## Sr2ZrRuO6 (I4/m)
PBEsol results
density of states within about 0.4 eV of the Fermi level: 0.294 states/eV per atom
spin polarisation near the Fermi level: -60.66 %
largest spin moment on one atom: 1.058 μB

## NbMo(110) surface (Pm3̄m), 6.8 Å thin film
PBE results
surface energy: 2.7 J/m²

## Ni₂InBi (Pmn2₁)
vdW-DF-cx results
density of states within about 0.2 eV of the Fermi level: 0.681 states/eV per atom

## MnZn(110) surface (Pm3̄m), 8.5 Å thin film
LDA results
remark: not the ground state
surface energy: 2.6 J/m²